First-principles data

According to PBEsol+D3, K4H2ClBr (space group P2/m) (+3% biaxial strain in the (001) plane) has a lowest optical phonon frequency at Γ (imaginary shown as negative) of 46.30 cm-1. According to HSE06+D3, IBr (space group Cmcm) (on the lattice of ICl) has a lowest optical phonon frequency at Γ (imaginary shown as negative) of 31.39 cm-1. At the AM05 level, KLi2VO4 (space group I-42m) shows a lowest optical phonon frequency at Γ (imaginary shown as negative) of 151.4 cm-1. At the PBEsol level, RbLiZnO2 (space group P3m1) shows a lowest optical phonon frequency at Γ (imaginary shown as negative) of 84.63 cm-1, an average high-frequency dielectric constant of 3.886 and an isotropically averaged refractive index n(λ → ∞) of 1.971. According to r2SCAN+rVV10, MoVTe4 (space group P-6m2) (-1.5% uniaxial strain along [1-100]) has a lowest optical phonon frequency at Γ (imaginary shown as negative) of 22.47 cm-1. According to r²SCAN, In4S2Te3Se (space group P1) (+2% biaxial strain in the (010) plane) has a lowest optical phonon frequency at Γ (imaginary shown as negative) of 33.70 cm-1. According to WC, Li3Cu (space group Fm-3m) has a lowest optical phonon frequency at Γ (imaginary shown as negative) of 172.7 cm-1. At the r²SCAN level, Cd2Hg2ZnS5 (space group R3m) (-1.5% biaxial strain in the (0001) plane) shows a lowest optical phonon frequency at Γ (imaginary shown as negative) of 17.59 cm-1. At the r²SCAN level, B1 CdSe (+2% biaxial strain in the (001) plane, other dimensions held) shows a lowest optical phonon frequency at Γ (imaginary shown as negative) of 56.79 cm-1. At the r²SCAN level, InGa3AsSb3 (space group Cm) shows a lowest optical phonon frequency at Γ (imaginary shown as negative) of 35.49 cm-1. According to PET-OMat-S (machine-learned potential), SrPtGe3 (space group I4mm) has a lowest optical phonon frequency at Γ (imaginary shown as negative) of 79.55 cm-1. According to PET-OMat-S (machine-learned potential), Ta2Nb2CN (space group P3m1) has a lowest optical phonon frequency at Γ (imaginary shown as negative) of 53.39 cm-1. At the r²SCAN level, Cu2HgTiS4 (space group I-42m) shows a lowest optical phonon frequency at Γ (imaginary shown as negative) of 43.64 cm-1. According to HSE06, LaRuNAs (space group P4/nmm) has a lowest optical phonon frequency at Γ (imaginary shown as negative) of 79.19 cm-1. According to SevenNet-0 (machine-learned potential), RbKAuBi (space group Ama2) has a lowest optical phonon frequency at Γ (imaginary shown as negative) of 18.15 cm-1. According to MACE-MPA-0 (machine-learned potential), TaB (space group Cmcm) (-0.8% biaxial strain in the (001) plane) has a lowest optical phonon frequency at Γ (imaginary shown as negative) of 165.4 cm-1.